Task: estimate the r²SCAN result for ScTi9N9 [P-1] (anion: N).
Answer: energy of hydrolysis to NH3 -2.37 eV per H₂O